a collision-limit estimate on CCSD(T)//PBE0-D3(BJ) gives the gas-phase reaction MoFCl5 → MoCl5 + F (remark: not checked against measurements) a log10 of an upper bound on the high-pressure rate constant in s⁻¹ at 200 °C of -11.1, a log10 of an upper bound on the high-pressure rate constant in s⁻¹ at 300 °C of -6.1 and a log10 of an upper bound on the high-pressure rate constant in s⁻¹ at 400 °C of -2.6.
a collision-limit estimate on PBE0-D3(BJ) predicts that the gas-phase reaction ReO3F → ReO3 + F (remark: not checked against measurements) has a log10 of an upper bound on the high-pressure rate constant in s⁻¹ at 200 °C of -39.2, a log10 of an upper bound on the high-pressure rate constant in s⁻¹ at 300 °C of -29.3 and a log10 of an upper bound on the high-pressure rate constant in s⁻¹ at 400 °C of -22.4.